We ran r2SCAN on the (100) surface of Nb3Ge2 (space group P4/mbm) (3.4 Å film) and found that its surface energy is 2.38 J/m².

When the (100) surface of Ba2CuGe2O7 (space group P-421m) (8.5 Å film) is calculated with MACE-MPA-0 (machine-learned potential), the surface energy is 1.27 J/m².